DFT results

Task: estimate the DD-r2SCANH+SOC result for Ba2Ga2NbO10Ta [P-1, no. 2] (+2.4% biaxial strain in the (001) plane, other dimensions held).
Answer: calculated energy band gap 5.50 eV

Task: estimate the v2-sregTM result for ZnZr5 [P-62m, no. 189] (+2.25% shear strain between [1-100] and [11-20]).
Answer: calculated energy band gap 0.00 eV

Q: What does hybrid DFT (HSE06) give for Cd2F6Sr [P-31m, no. 162]?
A: The calculated energy band gap is 6.15 eV.

Q: What does DFT-LDA give for ReIr5 [Cmmm] (+3% biaxial strain in the (001) plane, other dimensions held)?
A: The calculated energy band gap is 0.00 eV.